Calculated properties

Formula	Space group	Method	Result
MgInGaF6	P312	r2SCAN	u_rms of Mg along c at 298 K 0.141 Å; rms vibrational amplitude of magnesium in a direction perpendicular to c at 298 K 0.103 Å; u_rms of In along c at 298 K 0.183 Å; rms vibrational amplitude of indium in a direction perpendicular to c at 298 K 0.178 Å; u_rms of Ga along c at 298 K 0.131 Å; rms vibrational amplitude of gallium in a direction perpendicular to c at 298 K 0.099 Å
NaPb2LaS4	I4/mmm, No. 139	r2SCAN+rVV10	u_rms of Na along c at 298 K 0.163 Å; rms vibrational amplitude of sodium in a direction perpendicular to c at 298 K 0.132 Å; u_rms of Pb along c at 298 K 0.115 Å; rms vibrational amplitude of lead in a direction perpendicular to c at 298 K 0.106 Å; u_rms of La along c at 298 K 0.095 Å; rms vibrational amplitude of lanthanum in a direction perpendicular to c at 298 K 0.093 Å
lithium iron(III) pyrophosphate	P21, No. 4	r2SCAN+U	Li a-axis RMS displacement at 298 K 0.123 Å; Li rms displacement from equilibrium along b, ⟨u_b²⟩^(1/2), at 298 K 0.110 Å; u_rms of Li along c at 298 K 0.122 Å; Fe a-axis RMS displacement at 298 K 0.071 Å; Fe rms displacement from equilibrium along b, ⟨u_b²⟩^(1/2), at 298 K 0.069 Å; u_rms of Fe along c at 298 K 0.073 Å
CaRhTeO6	P312	r2SCAN	u_rms of Ca along c at 298 K 0.075 Å; rms vibrational amplitude of calcium in a direction perpendicular to c at 298 K 0.085 Å; u_rms of Rh along c at 298 K 0.072 Å; rms vibrational amplitude of rhodium in a direction perpendicular to c at 298 K 0.055 Å; u_rms of Te along c at 298 K 0.071 Å; rms vibrational amplitude of tellurium in a direction perpendicular to c at 298 K 0.056 Å
Mn2FeWO6	P1, No. 1	r2SCAN+U	W a-axis RMS displacement at 298 K 0.063 Å; W rms displacement from equilibrium along b, ⟨u_b²⟩^(1/2), at 298 K 0.065 Å; u_rms of W along c at 298 K 0.065 Å; O a-axis RMS displacement at 298 K 0.081 Å; O rms displacement from equilibrium along b, ⟨u_b²⟩^(1/2), at 298 K 0.083 Å; u_rms of O along c at 298 K 0.089 Å
SrBi2SnS6	R3, No. 146	r2SCAN+rVV10	u_rms of S along c at 298 K 0.129 Å; rms vibrational amplitude of sulfur in a direction perpendicular to c at 298 K 0.124 Å
AgCd2AlO4	I-42m, No. 121	r2SCAN	u_rms of Ag along c at 298 K 0.272 Å; rms vibrational amplitude of silver in a direction perpendicular to c at 298 K 0.138 Å; u_rms of Cd along c at 298 K 0.133 Å; rms vibrational amplitude of cadmium in a direction perpendicular to c at 298 K 0.109 Å; u_rms of Al along c at 298 K 0.100 Å; rms vibrational amplitude of aluminum in a direction perpendicular to c at 298 K 0.092 Å
SrAlRuO6	P312	r2SCAN	u_rms of O along c at 298 K 0.102 Å; rms vibrational amplitude of oxygen in a direction perpendicular to c at 298 K 0.099 Å
rubidium lithium molybdate	Cc, No. 9	r2SCAN	Mo a-axis RMS displacement at 298 K 0.113 Å; Mo rms displacement from equilibrium along b, ⟨u_b²⟩^(1/2), at 298 K 0.113 Å; u_rms of Mo along c at 298 K 0.105 Å; O a-axis RMS displacement at 298 K 0.153 Å; O rms displacement from equilibrium along b, ⟨u_b²⟩^(1/2), at 298 K 0.167 Å; u_rms of O along c at 298 K 0.157 Å
Cu2GaAlSe2S2	C2, No. 5	r2SCAN	Cu a-axis RMS displacement at 298 K 0.124 Å; Cu rms displacement from equilibrium along b, ⟨u_b²⟩^(1/2), at 298 K 0.123 Å; u_rms of Cu along c at 298 K 0.120 Å; Ga a-axis RMS displacement at 298 K 0.093 Å; Ga rms displacement from equilibrium along b, ⟨u_b²⟩^(1/2), at 298 K 0.092 Å; u_rms of Ga along c at 298 K 0.094 Å
tugtupite (Na4BeAlSi4O12Cl)	-	r2SCAN	u_rms of Na along c at 298 K 0.119 Å; rms vibrational amplitude of sodium in a direction perpendicular to c at 298 K 0.123 Å; u_rms of Be along c at 298 K 0.080 Å; rms vibrational amplitude of beryllium in a direction perpendicular to c at 298 K 0.083 Å; u_rms of Al along c at 298 K 0.071 Å; rms vibrational amplitude of aluminum in a direction perpendicular to c at 298 K 0.077 Å
Mn2CrGeS6	R3, No. 146	r2SCAN	u_rms of S along c at 298 K 0.091 Å; rms vibrational amplitude of sulfur in a direction perpendicular to c at 298 K 0.087 Å
BaPt(PO4)2	C2/m	r2SCAN	P a-axis RMS displacement at 298 K 0.069 Å; P rms displacement from equilibrium along b, ⟨u_b²⟩^(1/2), at 298 K 0.064 Å; u_rms of P along c at 298 K 0.070 Å; O a-axis RMS displacement at 298 K 0.100 Å; O rms displacement from equilibrium along b, ⟨u_b²⟩^(1/2), at 298 K 0.101 Å; u_rms of O along c at 298 K 0.091 Å
barium chlorate	Fdd2, No. 43	r2SCAN	Ba a-axis RMS displacement at 298 K 0.118 Å; Ba rms displacement from equilibrium along b, ⟨u_b²⟩^(1/2), at 298 K 0.106 Å; u_rms of Ba along c at 298 K 0.118 Å; Cl a-axis RMS displacement at 298 K 0.124 Å; Cl rms displacement from equilibrium along b, ⟨u_b²⟩^(1/2), at 298 K 0.140 Å; u_rms of Cl along c at 298 K 0.153 Å
YCuSnSe3	P21/m, No. 11	r2SCAN	Sn rms displacement from equilibrium along b, ⟨u_b²⟩^(1/2), at 298 K 0.155 Å; u_rms of Sn along c at 298 K 0.121 Å
MnGa2Se2S2	P1, No. 1	r2SCAN	Mn a-axis RMS displacement at 298 K 0.110 Å; Mn rms displacement from equilibrium along b, ⟨u_b²⟩^(1/2), at 298 K 0.110 Å; u_rms of Mn along c at 298 K 0.119 Å; Ga a-axis RMS displacement at 298 K 0.106 Å; Ga rms displacement from equilibrium along b, ⟨u_b²⟩^(1/2), at 298 K 0.105 Å; u_rms of Ga along c at 298 K 0.100 Å
MnAlCr2Se6	R3, No. 146	r2SCAN	u_rms of Se along c at 298 K 0.093 Å; rms vibrational amplitude of selenium in a direction perpendicular to c at 298 K 0.086 Å
Ca2BiHfO6	R3, No. 146	r2SCAN	u_rms of O along c at 298 K 0.093 Å; rms vibrational amplitude of oxygen in a direction perpendicular to c at 298 K 0.085 Å
LiSr3Be3(BO3)3F4	R3m, No. 160	r2SCAN	u_rms of B along c at 298 K 0.087 Å; rms vibrational amplitude of boron in a direction perpendicular to c at 298 K 0.082 Å; u_rms of O along c at 298 K 0.113 Å; rms vibrational amplitude of oxygen in a direction perpendicular to c at 298 K 0.089 Å; u_rms of F along c at 298 K 0.113 Å; rms vibrational amplitude of fluorine in a direction perpendicular to c at 298 K 0.099 Å
KNaV2O6	C2/c, No. 15	r2SCAN	V rms displacement from equilibrium along b, ⟨u_b²⟩^(1/2), at 298 K 0.108 Å
ZnSnSbP	Cc, No. 9	r2SCAN+rVV10	Sb a-axis RMS displacement at 298 K 0.097 Å; Sb rms displacement from equilibrium along b, ⟨u_b²⟩^(1/2), at 298 K 0.097 Å; u_rms of Sb along c at 298 K 0.100 Å; P a-axis RMS displacement at 298 K 0.096 Å; P rms displacement from equilibrium along b, ⟨u_b²⟩^(1/2), at 298 K 0.097 Å; u_rms of P along c at 298 K 0.095 Å
FeIn2TeSe3	P1, No. 1	r2SCAN+rVV10	Te a-axis RMS displacement at 298 K 0.124 Å; Te rms displacement from equilibrium along b, ⟨u_b²⟩^(1/2), at 298 K 0.114 Å; u_rms of Te along c at 298 K 0.125 Å; Se a-axis RMS displacement at 298 K 0.122 Å; Se rms displacement from equilibrium along b, ⟨u_b²⟩^(1/2), at 298 K 0.120 Å; u_rms of Se along c at 298 K 0.118 Å
ScGa3N4	Cm, No. 8	r2SCAN	N a-axis RMS displacement at 298 K 0.068 Å; N rms displacement from equilibrium along b, ⟨u_b²⟩^(1/2), at 298 K 0.068 Å; u_rms of N along c at 298 K 0.067 Å
MgNiW2O8	P1, No. 1	r2SCAN+U	W a-axis RMS displacement at 298 K 0.055 Å; W rms displacement from equilibrium along b, ⟨u_b²⟩^(1/2), at 298 K 0.059 Å; u_rms of W along c at 298 K 0.060 Å; O a-axis RMS displacement at 298 K 0.076 Å; O rms displacement from equilibrium along b, ⟨u_b²⟩^(1/2), at 298 K 0.078 Å; u_rms of O along c at 298 K 0.080 Å